DFT results

With DFT (r2SCAN), we obtain for TiNb$_2$Sb (space group P4$_2$/mmc) an electronic DOS in a window of about ±0.2 eV centered on the Fermi energy of 1.179 states/eV per atom.
Calculations on YAg$_2$Si$_2$ (space group I4/mmm) with DFT (PBEsol) yield an electronic DOS in a window of about ±0.2 eV centered on the Fermi energy of 0.207 states/eV per atom, a G$_{VRH}$ of 60.70 GPa, a polycrystalline Young's modulus (Hill) of 154.6 GPa, an elastic stiffness constant C$_{11}$ of 176.4 GPa, an elastic stiffness constant C$_{12}$ of 71.68 GPa and an elastic stiffness constant C$_{13}$ of 83.30 GPa.
With LDA+SOC, we obtain for BaCu$_2$GaGe (space group I$\bar{4}$m2) an electronic DOS in a window of about ±0.2 eV centered on the Fermi energy of 0.566 states/eV per atom.
Calculations on HfCd (space group P4/nmm) with DFT (r2SCAN) yield an electronic DOS in a window of about ±0.2 eV centered on the Fermi energy of 0.480 states/eV per atom, a free-carrier plasma energy averaged over all directions of 4.649 eV, an in-plane Drude plasma frequency of 4.920 eV, a free-carrier plasma energy in the c direction of 4.053 eV, a ρ$_{0λ}$ averaged over transport directions of 16.54 10⁻¹⁶ Ω m² and a basal-plane ρλ of 14.87 10⁻¹⁶ Ω m².
With vdW-DF-cx, we obtain for SrRhSi$_6$ (space group P4/mmm) (fixed SrRhAl$_6$ cell) (remark: doubtful: a control may not isolate what it is meant to, or may not be quite as described) an electronic DOS in a window of about ±0.2 eV centered on the Fermi energy of 0.324 states/eV per atom.
With PBEsol+D3(BJ), we obtain for Au2Cu2SnBi (space group I4mm) an electronic DOS in a window of about ±0.2 eV centered on the Fermi energy of 0.318 states/eV per atom.
Calculations on LaHgSbO (space group P4/nmm) with DFT (r2SCAN) yield an electronic DOS in a window of about ±0.2 eV centered on the Fermi energy of 0.060 states/eV per atom.
Calculations on VNbP$_2$ (space group P$\bar{3}$m1) with hybrid DFT (HSE06) yield an electronic DOS in a window of about ±0.2 eV centered on the Fermi energy of 0.369 states/eV per atom and a mean carrier speed at the Fermi energy of 3.245 10⁵ m/s.
With PBEsol+SOC, we obtain for SrCa$_3$Cu$_2$ (space group P4mm) an electronic DOS in a window of about ±0.2 eV centered on the Fermi energy of 0.953 states/eV per atom.
Calculations on Ru$_2$NiAl$_3$ (space group P4/mmm) with DFT (r2SCAN) yield an electronic DOS in a window of about ±0.2 eV centered on the Fermi energy of 0.530 states/eV per atom, a free-carrier plasma energy averaged over all directions of 5.499 eV, an in-plane Drude plasma frequency of 5.969 eV, a free-carrier plasma energy in the c direction of 4.413 eV, a ρ$_{0λ}$ averaged over transport directions of 10.04 10⁻¹⁶ Ω m² and a basal-plane ρλ of 8.313 10⁻¹⁶ Ω m².
Calculations on TiWVC$_3$ (space group P3m1) (ε$_{biax}$ = -1% in the (10$\bar{1}$0) plane) with TPSS yield an electronic DOS in a window of about ±0.2 eV centered on the Fermi energy of 0.467 states/eV per atom.
With rMS-RPBEl, we obtain for Sn$_2$GeSi (space group Pmm2) (-2.25% [010] uniaxial strain, lateral dimensions fixed) an electronic DOS in a window of about ±0.2 eV centered on the Fermi energy of 0.042 states/eV per atom, an energy relative to the unstrained structure of 6.161 meV atom⁻¹ and a uniaxial stress (tension positive) of -2.949 GPa.
With AM05, we obtain for LaCd$_2$SnGe (space group I4mm) (fixed LaAg$_2$SnGe cell) an electronic DOS in a window of about ±0.2 eV centered on the Fermi energy of 0.399 states/eV per atom.
Calculations on NbIr$_2$Cu (space group P4/mmm) with HISS yield an electronic DOS in a window of about ±0.2 eV centered on the Fermi energy of 0.153 states/eV per atom and a mean carrier speed at the Fermi energy of 7.456 10⁵ m/s.
Calculations on Zr2Si (space group I4/mcm) (+1.6% biaxial strain in the (001) plane) with mBEEF yield an electronic DOS in a window of about ±0.2 eV centered on the Fermi energy of 0.446 states/eV per atom, an energy relative to the unstrained structure of 7.896 meV atom⁻¹ and a mean in-plane normal stress in the tension-positive convention of 4.199 GPa.
With optB88-vdW, we obtain for rutile-type IrO$_2$ ([001] axis strained uniaxially by -1.5%) an electronic DOS in a window of about ±0.2 eV centered on the Fermi energy of 0.516 states/eV per atom, an energy relative to the unstrained structure of 3.744 meV atom⁻¹ and a uniaxial stress (tension positive) of -7.064 GPa.
With rSCAN, we obtain for Mn$_2$CoGe (space group F$\bar{4}$3m) (ε$_{biax}$ = -3% in the (001) plane) (remark: doubtful: the run may have ended in a false, metastable or unconverged electronic or spin state) an electronic DOS in a window of about ±0.2 eV centered on the Fermi energy of 0.516 states/eV per atom, a mean carrier speed at the Fermi energy of 4.034 10⁵ m/s, a degree of spin polarisation around E$_F$ of -26.44 % and a max. atomic spin moment m$_s$ of 3.726 μB.
With r²SCAN+rVV10, we obtain for InNiSb (space group F$\bar{4}$3m) an electronic DOS in a window of about ±0.2 eV centered on the Fermi energy of 0.332 states/eV per atom and a mean carrier speed at the Fermi energy of 7.600 10⁵ m/s.
With hybrid DFT (HSE06), we obtain for ε-TaN (space group P$\bar{6}$2m) an electronic DOS in a window of about ±0.2 eV centered on the Fermi energy of 0.068 states/eV per atom.
With optPBE-vdW, we obtain for rock-salt ZrN (space group Fm-3m) (+6.75% shear strain between [001] and [110]) an electronic DOS in a window of about ±0.2 eV centered on the Fermi energy of 0.331 states/eV per atom, a mean carrier speed at the Fermi energy of 9.777 10⁵ m/s and a τ$_{shear}$ of 7.659 GPa.
Calculations on Ag2 Be1 Sn1 Te4 (space group I-42m) (shear strain of +0.75% between the [100] and [001] directions) with DFT (r2SCAN) yield an electronic DOS in a window of about ±0.2 eV centered on the Fermi energy of 0.094 states/eV per atom, an energy relative to the unstrained structure of 0.117 meV atom⁻¹ and a τ$_{shear}$ of 0.167 GPa.
Calculations on ScPtLi$_2$ (space group P4/mmm) (at a pressure of 10 GPa) with DFT (r2SCAN) yield an electronic DOS in a window of about ±0.2 eV centered on the Fermi energy of 0.512 states/eV per atom and a mean carrier speed at the Fermi energy of 4.571 10⁵ m/s.
Calculations on C11b MoGe$_2$ (-3.6% [100] uniaxial strain, lateral dimensions fixed) with rSCAN yield an electronic DOS in a window of about ±0.2 eV centered on the Fermi energy of 0.198 states/eV per atom, a mean carrier speed at the Fermi energy of 4.166 10⁵ m/s, an energy relative to the unstrained structure of 22.26 meV atom⁻¹ and a uniaxial stress (tension positive) of -13.51 GPa.
In experiments on unstrained MnAl (τ, P4/mmm), the ordered moment is 1.94 μB (for Mn). Calculations on tau-MnAl (space group P4/mmm) (+1% uniaxial strain along [100]) with r²SCAN+SOC yield an electronic DOS in a window of about ±0.2 eV centered on the Fermi energy of 0.520 states/eV per atom, a max. atomic spin moment m$_s$ of 2.830 μB and a largest orbital moment magnitude on any atom of 0.013 μB.
Calculations on D022 TaPd3 (space group I4/mmm) (+3.6% uniaxial strain along [100]) with WC yield an electronic DOS in a window of about ±0.2 eV centered on the Fermi energy of 0.382 states/eV per atom and a mean carrier speed at the Fermi energy of 5.080 10⁵ m/s.
Calculations on Hf2NPb (space group P63/mmc, hexagonal) with TM yield an electronic DOS in a window of about ±0.2 eV centered on the Fermi energy of 0.396 states/eV per atom.
With OFR2, we obtain for VTaCSe$_2$ (space group P3m1) (ε$_{biax}$ = +0.75% in the (11$\bar{2}$0) plane) an electronic DOS in a window of about ±0.2 eV centered on the Fermi energy of 0.236 states/eV per atom.
Calculations on CoAuBi3 (space group P21/m) with optB88-vdW yield an electronic DOS in a window of about ±0.2 eV centered on the Fermi energy of 0.604 states/eV per atom.
Calculations on Sr$_4$As (space group Pm$\bar{3}$m) (fixed Ba$_4$As cell) with hybrid DFT (HSE06) (remark: doubtful: the average over energy may be far from the value at the Fermi level itself, and can even change the other way) yield an electronic DOS in a window of about ±0.2 eV centered on the Fermi energy of 1.100 states/eV per atom.
With DFT (r2SCAN), we obtain for SrCaLa$_4$In$_2$N$_2$ (space group I4/mmm) ([110] axis strained uniaxially by +3.6%) an electronic DOS in a window of about ±0.2 eV centered on the Fermi energy of 0.367 states/eV per atom, an energy relative to the unstrained structure of 10.20 meV atom⁻¹ and a uniaxial stress (tension positive) of 3.305 GPa.
With hybrid DFT (HSE06), we obtain for Ag$_2$GeSTe$_2$ (space group P3m1) an electronic DOS in a window of about ±0.2 eV centered on the Fermi energy of 0.580 states/eV per atom.
With DFT (r2SCAN), we obtain for V$_2$PtS$_4$Se$_2$ (space group C2/m) an electronic DOS in a window of about ±0.2 eV centered on the Fermi energy of 0.341 states/eV per atom, a degree of spin polarisation around E$_F$ of 54.20 % and a max. atomic spin moment m$_s$ of 1.218 μB.